formula, space group, system, method, ⟨v_F⟩ [×10⁵ m/s]
SrPd2Si2, "I4/mmm, No. 139", cell and coordinates from the r²SCAN meta-GGA, LAK, 6.52